DFT results

Calculations on Rb2LaClF4 (P4/mmm, no. 123) with DFT-r2SCAN yield a calculated least direct gap of 5.78 eV.
With DFT-HSE06, we obtain for LiVN2 (I-42d, no. 122) a calculated least direct gap of 2.70 eV.